{"formula": "RuCp2 adsorbed on bare amorphous Al2O3", "case": "0.90 intact molecules per nm²", "xc": "r2SCAN+rVV10", "remark": "one small patch, and a learned potential made the glass; a bond of the surface opens", "net Bader charge on the adsorbate [e]": 0.10, "vacuum level shift on adsorption [eV]": -2.30}
{"formula": "surface-fluorinated bixbyite In₂O₃(111) (F coverage: 3.4 atoms/nm²)", "case": "reaction In(OH)3* → In vacancy + In(OH)3(g) at a top In atom (originally bonded to 3 O and 3 F), 1.78 nm² surface cell", "xc": "rev-vdW-DF2//r2SCAN+rVV10", "remark": "not checked against measurements", "desorption energy of the etch product [eV]": 5.82}
{"formula": "magnesium oxide", "case": "osmium replacing magnesium, charge -1, spin 1/2, about D4h symmetry, nucleus: O with 5 Mg at 1.90 to 2.07 Å and 1 Os at 2.43 Å, 2.43 Å from the atom with the most spin, mean of 2 alike", "xc": "HSE06", "isotropic ¹⁷O hyperfine coupling a [MHz]": -146, "axial ¹⁷O hyperfine coupling b (A∥ = a + 2b) [MHz]": -16.5, "quadrupole coupling eQVzz/h of ¹⁷O [MHz]": -0.33, "field-gradient asymmetry η": 0.00, "net spin on the atom (in its Voronoi cell) [electrons]": 0.119, "net s spin on the atom (in its PAW sphere) [electrons]": 0.016}
{"formula": "silicon", "case": "substitutional tin neighboring interstitial cobalt, charge +1, spin 1, about C2v symmetry, nucleus: Si with 4 Si at 2.35 to 2.36 Å, 4.53 Å from the atom with the most spin, mean of 4 alike", "xc": "HSE06", "remark": "the isotropic part lacks core polarization", "principal ²⁹Si hyperfine value (smallest in size) [MHz]": -3.55, "principal ²⁹Si hyperfine value (middle in size) [MHz]": -3.70, "principal ²⁹Si hyperfine value (largest in size) [MHz]": -5.31}
{"formula": "bare β-Ga2O3(010)", "case": "surface O atom (bonded to 2 Ga, and to Si of the adsorbate; 0.2 Å above the adsorbate-free surface's top heavy atom) beside reacted SiMe3Cl (split into C3H9Si (on O) and Cl (on Ga)), coverage 0.73 per nm²", "xc": "PBEsol ΔSCF on r2SCAN+rVV10 geometries", "remark": "its lab check passed, but had no case like this; the surface is metastable, as it has a lower form; other products may be lower", "core-level O 1s binding energy (from the vacuum level of the adsorbate-free surface, calibrated to one measured line) [eV]": 537.48, "core-level O 1s binding-energy shift (relative to the substrate's own line) [eV]": 1.05}
{"formula": "2H-tungsten disulfide", "case": "nitrogen replacing sulfur, total spin moment of 1 μB in the 0 charge state and 0 μB in the -1 charge state", "xc": "DD-r2SCAN", "remark": "depends on the cell's size", "mass-weighted displacement ΔQ between the charge states (0/-1) [amu^½ Å]": 0.52, "largest displacement of an atom between the charge states (0/-1) [Å]": 0.03}
{"formula": "CH₂CH₂I/Ir(111) (methylcyclopentadienyl precoverage 1.9 nm⁻²)", "case": "surface cell area 1.61 nm²", "xc": "rev-vdW-DF2", "net Bader charge on the adsorbate [e]": -0.01, "work function change on adsorption [eV]": -0.27, "highest harmonic wavenumber of the adsorbate [cm-1]": 2997}
{"formula": "polar o-Hf₀.₅Zr₀.₅O₂ with 3.12% of the cations replaced by Sr and 1.56% of the O sites left vacant as compensation", "case": "(001) film, biaxial strain ε = +2%, one Zr₁₆Hf₁₅SrO₆₃ quasirandom cell, lowest-lying unconstrained +P to −P path found, 32 f.u.", "xc": "r2SCAN", "remark": "not checked against measurements; the path passes a structure below both polar states; its saddle is one of uniform reversal", "switching barrier [meV per formula unit]": 12.1}
{"formula": "wurtzite GaN", "sg": "P63mc", "case": "O on N's site next to interstitial H, net spin 1 μB at charge +1 and 0 μB at charge 0, in a metastable form at charge +1", "xc": "r2SCAN", "remark": "one charge is never the lowest (negative U); the pair isn't bound at some charges; this method missed its lab check", "transition level above valence band (+1/0) [eV]": 0.62, "transition level below conduction band (+1/0) [eV]": 1.74}
{"formula": "adsorbed WO₂F₂ on tetragonal WSi₂(112) (Si termination, 4.8 O/nm² preadsorbed)", "case": "surface cell area 1.24 nm²", "xc": "rev-vdW-DF2", "remark": "the surface itself rearranges", "shortest bond from adsorbate W to surface W [Å]": 2.56, "shortest bond from adsorbate W to surface Si [Å]": 2.64, "shortest bond from adsorbate F to surface Si [Å]": 1.71, "shortest bond from adsorbate O to surface Si [Å]": 1.69, "longest W-F bond length within the adsorbate [Å]": 2.32, "longest W-O bond length within the adsorbate [Å]": 1.86}
{"formula": "trimolybdenum silicide", "sg": "Pm3̄n", "case": "dissolved Sn, chemical potentials bounded by the elemental phases or spontaneous vacancy formation, competing compounds not considered", "xc": "RPBE on r2SCAN geometries", "remark": "the same calculation in r2SCAN missed its lab check; this route is in doubt", "equilibrium activation energy of diffusion by Mo vacancies, from its most stable site (Mo-rich) [eV]": 6.36, "equilibrium activation energy of diffusion by Mo vacancies, from its most stable site (Si-rich) [eV]": 4.32}
{"formula": "4H-silicon carbide", "case": "boron replacing carbon neighboring germanium replacing silicon, 4H polytype, charge 0, spin 1/2, on the hexagonal site of Si and the quasi-cubic site of C, about C1 symmetry, nucleus: C with 3 Si at 1.88 to 1.89 Å and 1 Ge at 1.99 Å, 3.16 Å from the atom with the most spin", "xc": "HSE06", "principal ¹³C hyperfine value (smallest in size) [MHz]": 2.38, "principal ¹³C hyperfine value (middle in size) [MHz]": 2.47, "principal ¹³C hyperfine value (largest in size) [MHz]": 39.7, "core-polarization part of the isotropic ¹³C hyperfine coupling [MHz]": -14.2}
{"formula": "Ga-Zn-O in the amorphous phase (Ga:Zn at. ratio 2:1)", "case": "O atom (bonded to 1 Ga and 2 Zn; 2.42 Å from the defect) at interstitial H (charge -1; as H on metal; nearest metals Zn at 1.6 Å, Ga at 1.8 Å, Ga at 2.9 Å, Zn at 3.1 Å and Zn at 3.2 Å)", "xc": "HSE06 on r2SCAN geometries", "remark": "such values missed their lab check; a learned potential made the glass; usually not the lowest form at this charge", "quadrupole coupling C_Q of ¹⁷O [MHz]": -3.33}
{"formula": "NH₂/NH-terminated β-Si₃N₄(101̄0) (4.5 NH₂/nm², 4.5 NH/nm²)", "case": "etch step (*N)SiF3 + H2O(g) → *NH + SiF3(OH)(g) (H2O breaking the last Si-N back bond; once the site has reacted with 2 HF; the site also has a dative bond to *NH2), 1.32 nm² surface cell", "xc": "HSE06-D3(BJ)//r2SCAN+rVV10", "remark": "r2SCAN+rVV10 missed its lab check on barriers; a higher saddle may lie on the way; the by-product is still bonded", "reverse barrier (from the adsorbed products) [eV]": 1.30, "overall barrier (largest rise from any state to a later one, desorption included) [eV]": 1.10}
{"formula": "aqueous SiF3-N(CH3)SiH3", "case": "before any attack on the bond shown by the dash", "xc": "ωB97M-V/SMD//B3LYP-D4", "Si-N Wiberg bond order (bond to the leaving group)": 0.84, "intrinsic atomic orbital charge on the central Si [e]": 2.08, "intrinsic atomic orbital charge on the leaving N [e]": -1.05, "HOMO energy [eV]": -10.039, "LUMO energy (may be a diffuse state) [eV]": 0.793}
{"formula": "aqueous-phase scission of the silicon–oxygen bond in SiH₂(GeH₃)-OH (a molecular model for SiGe) by H₃PO₄", "case": "with 3 extra water molecules treated explicitly, 1 mol L⁻¹ etchant, direct pathway involving no adduct", "xc": "ωB97M-V/SMD//B3LYP-D4", "remark": "this method missed its lab check", "Gibbs energy of the reactant complex relative to the separated reactants (25 °C) [kJ/mol]": 24.0, "Gibbs energy of the transition state relative to the separated reactants (Si-O forms, Si-O breaks and 3 H transfers, 25 °C) [kJ/mol]": 67.4, "Gibbs energy of the product complex relative to the separated reactants (25 °C) [kJ/mol]": 9.4}
{"formula": "HF attack on cluster-modeled low-k organosilicate (Si(OH)₃-CH₃) in water with Si-C bond rupture", "case": "1 further explicit water, etchant at 1 mol/L, an alternative to the lowest path found, dissociative path", "xc": "DLPNO-CCSD(T)/CBS//B3LYP-D4 plus ωB97M-V/SMD solvation", "remark": "this method missed its lab check; rough, as a constrained structure stands in for a saddle", "Gibbs energy barrier at 25 °C (largest rise from the reactants or any minimum reached first) [kJ/mol]": 200.5}
{"formula": "ordered Hf₀.₅Zr₀.₅O₂", "sg": "Pc", "case": "tungsten replacing hafnium neighboring a vacant oxygen site, polar orthorhombic phase, Hf and Zr in alternate (001) planes, charge -1, spin 1/2, on the O site with 1 Hf and 2 Zr at a mean 2.11 Å, about C1 symmetry, nucleus: Zr with 6 O at 2.02 to 2.27 Å, 3.1 Å from the atom with the most spin", "xc": "HSE06", "remark": "this charge is never the stable one; the ground state is unsure", "net spin on the atom (in its Voronoi cell) [electrons]": -0.003, "net s spin on the atom (in its PAW sphere) [electrons]": -0.001, "net d spin on the atom (in its PAW sphere) [electrons]": -0.006}
{"formula": "amorphous In-Zn oxide (In:Zn = 1:3)", "case": "O atom (neighbours Zn at 1.92 Å (which has 4 O), Zn at 1.94 Å (4 O), Zn at 1.95 Å (4 O), Zn at 2.19 Å (4 O)), defect-free, quenched sample 6, 1 eV broadening, energy scale calibrated to ZnO's measured peak", "xc": "LAK with a full core hole on r2SCAN geometries", "remark": "such values missed their lab check; a learned potential made the glass", "onset of the O K-edge absorption (where the cross-section reaches 0.25 Mb) [eV]": 531.75, "centroid of the O K-edge absorption (over 528 to 548 eV) [eV]": 538.54, "peak energy of the O K-edge absorption (1st of 4 peaks) [eV]": 534.5, "peak energy of the O K-edge absorption (2nd of 4 peaks) [eV]": 536.5, "peak energy of the O K-edge absorption (3rd of 4 peaks) [eV]": 539.7, "peak energy of the O K-edge absorption (4th of 4 peaks) [eV]": 543.8}
{"formula": "hydroxylated rutile SnO₂(110) with 4.7 terminal OH and 4.7 μ-OH per nm²", "case": "reaction O-ZnMe* + H2O → O-Zn(OH)* + CH4 (co-reactant's ligand exchange; following O-H* + ZnMe2 → O-ZnMe* + CH4; the grafted Zn is bonded to one O and one OH of the surface), 1.29 nm² surface cell", "xc": "r2SCAN+rVV10", "remark": "not checked against measurements; other bonds change too; sensitive to the slab's thickness", "reaction energy (from the separated reactants to the separated products) [eV]": -0.93, "reaction energy (from the separated reactants to the adsorbed products, before desorption) [eV]": -1.24, "desorption energy of the gaseous product [eV]": 0.31}
{"formula": "oxygen-vacancy–hydrogen complex near the interface of an amorphous ZrO₂ film on amorphous SiO₂", "case": "d_int = 1.2 Å (in a-ZrO₂, from interface #1)", "xc": "HISS", "remark": "one site in one model; shallow levels aren't counted; the passivant doesn't stay bonded at the defect; includes a wider rearrangement of the stack; its depth differs with its charge", "stable charge with the Fermi level at the VBM of amorphous ZrO2 [e]": 3, "stable charge with the Fermi level at the CBM of amorphous ZrO2 [e]": 1}
{"formula": "the gas-phase oxidative addition IrCp + NH3 → IrH(NH2)Cp", "xc": "PW6B95-D3(BJ)//ωB97X-D3(BJ)", "remark": "the same calculation in ωB97M-V missed its lab check on activation energies; strong spin-orbit coupling is left out", "activation enthalpy at 298 K (from separated reactants, triplet path) [kJ/mol]": -72.8}
{"formula": "single H atom inserted into amorphous Ta₄N", "case": "before zero-point correction, for one supercell, atom in its lowest-energy position 1.92 Å, 1.99 Å and 2.00 Å from three nearby Ta atoms", "xc": "RPBE on rescaled r2SCAN geometries", "remark": "not checked against measurements; a learned potential made the glass", "solution energy at the most stable site (per atom, from H2 gas) [eV]": -0.40}
{"formula": "the aqueous oxidation of the Si-Si bond of SiF3-Si(GeH3)3 (a cluster model of SiGe) by peracetic acid", "case": "3 further explicit waters, etchant at 1 mol/L, multistep oxidation", "xc": "ωB97M-V/SMD//B3LYP-D4", "remark": "this method missed its lab check", "gas-phase electronic part of the Gibbs energy barrier at 25 °C [kJ/mol]": 27.6, "continuum solvation part of the Gibbs energy barrier at 25 °C [kJ/mol]": -40.2, "zero-point part of the Gibbs energy barrier at 25 °C [kJ/mol]": 1.9, "thermal enthalpy part of the Gibbs energy barrier at 25 °C [kJ/mol]": 0.0, "entropic (-TΔS) part of the Gibbs energy barrier at 25 °C [kJ/mol]": 58.7}
{"formula": "gas-phase formation of Ge(NH₂)₄ and HCl from GeCl(NH₂)₃ and NH₃ by protonolysis", "xc": "ωB97X-D3(BJ)", "Ge-Cl distance (reacting bond in the first reactant) [Å]": 2.18, "Ge-Cl Mayer bond order (reacting bond in the first reactant)": 1.01, "Hirshfeld charge on the Ge in the first reactant [e]": 0.52, "H-N distance (reacting bond in the second reactant) [Å]": 1.01, "H-N Mayer bond order (reacting bond in the second reactant)": 1.00}
{"formula": "freestanding ZrO₂ membrane with (100) faces and 6 cation layers, derived from the polar oIII polymorph (Pca2_1)", "case": "polar axis c, 1×2 cell, bare, doped with 1 N for O and 1 F for O per 51 Å² cell, dopants in the outermost cation layer", "xc": "r2SCAN+rVV10", "remark": "not checked against measurements", "solution energy (taking up HF and NH3 and giving off H2O) [eV per N]": 1.099, "change on doping in the vacuum-level step (face near the dopants minus far face) [eV]": -0.41}
{"formula": "SiO₂ glass with six Si atoms per OH group (represented by Si₃₆O₇₅H₆)", "case": "one Cl2 molecule, static geometry at the minimum-energy site of one simulation cell, centre 2.83 Å from the closest atom of the guest-free glass, closest contact Cl···O = 2.58 Å", "xc": "r2SCAN+rVV10", "remark": "the glass is a bond-switching model", "Bader charge of the molecule [e]": -0.04, "bond length in the molecule [Å]": 1.998, "largest displacement of an atom of the glass [Å]": 0.17, "strain energy of the glass [eV]": 0.09}
{"formula": "CH₃N(CH₃)CH₂CH₂ adsorbed on the Al-terminated Ni₂Al₃(101̄1) surface", "xc": "RPBE//rev-vdW-DF2", "remark": "the same calculation in rev-vdW-DF2 missed its lab check", "formation energy (against CH4(g), NH3(g) and H2(g)) [eV]": 3.56}
{"formula": "monoclinic hafnium oxide", "sg": "P2₁/c", "case": "aluminum replacing hafnium neighboring calcium replacing hafnium, charge state -3", "xc": "r2SCAN", "remark": "such values missed their lab check", "initial-state O 1s binding-energy shift from the perfect crystal (one atom 3.2 Å from the defect's centre, the lower in value of 2 sorts there) [eV]": -1.07, "initial-state O 1s binding-energy shift from the perfect crystal (one atom 3.2 Å from the defect's centre, the higher in value of 2 sorts there) [eV]": -0.84, "initial-state O 1s binding-energy shift from the perfect crystal (one atom 3.4 Å from the defect's centre) [eV]": -1.46, "initial-state O 1s binding-energy shift from the perfect crystal (one atom 3.5 Å from the defect's centre) [eV]": -0.76, "initial-state O 1s binding-energy shift from the perfect crystal (one atom 3.9 Å from the defect's centre, the lower in value of 2 sorts there) [eV]": -0.91, "initial-state O 1s binding-energy shift from the perfect crystal (one atom 3.9 Å from the defect's centre, the higher in value of 2 sorts there) [eV]": -0.56}
{"formula": "a regular Si-O bond near the interface of SiO2 on the polar faces of 4H-SiC (model 3)", "case": "0.2 Å into the amorphous SiO2 from interface 1, the Si face, (0001), of 4H-SiC against SiO2, total charge 0, reaction: Si-O + HF → Si-F + H-O", "xc": "r2SCAN + transition-state theory with a kT/h prefactor", "remark": "one path at one site in one model; not checked against measurements", "log10 of the zero-point-corrected forward rate per second (at 125 °C)": 3.3, "log10 of the zero-point-corrected forward rate per second (at 400 °C)": 7.4, "log10 of the zero-point-corrected reverse rate per second (at 125 °C)": -7.3, "log10 of the zero-point-corrected reverse rate per second (at 400 °C)": 1.2}
{"formula": "pristine Ta(110)", "case": "ordered monolayer of the alcohol C12H26O (R-OH → RO* + ½ H2, R = dodecyl), 1-molecule cell, 4.35 molecules/nm²", "xc": "rev-vdW-DF2", "remark": "not checked against measurements", "reaction energy per molecule (from the uncoated surface and the gas, negative if favourable) [eV]": -3.13, "reaction energy per area (from the uncoated surface and the gas, negative if favourable) [eV/nm²]": -13.6, "work function of the uncoated surface [eV]": 4.98}
{"formula": "cobalt monosilicide", "sg": "P2₁3", "case": "interstitial hydrogen, H absorbed from H₂ gas into its preferred site, coordinated to 3 Co and 3 Si", "xc": "RPBE on rescaled r2SCAN geometries", "remark": "not checked against measurements", "solution energy (without zero-point energy) [eV]": 0.94, "solution energy (with zero-point energy from r2SCAN) [eV]": 1.02}